Computed values

Within r2SCAN ΔSCF on r2SCAN+rVV10 geometries, a surface O atom (bonded to H and In, and to Ga of the adsorbate; donating an H bond to O; 0.1 Å above the adsorbate-free surface's top heavy atom) beside reacted GaCl3 (split into Cl2Ga (on O) and Cl (on Zn)) on InGaZnO4 (amorphous, 6.9 surface OH per nm²) (surface coverage 0.86 nm⁻²) (remark: its lab check passed, but had no case like this; one small patch, and a learned potential made the glass; the surface is metastable, as it has a lower form; other products may be lower) is found to have a BE(O 1s) relative to E_vac of the surface prior to adsorption (single-line experimental calibration) of 537.37 eV, an O 1s binding energy shift relative to the substrate peak of 2.82 eV, an O 1s XPS shift due to initial-state effects, measured from the substrate's own peak of 1.56 eV and a final-state (screening) contribution to the O 1s binding energy shift from the substrate line of 1.26 eV.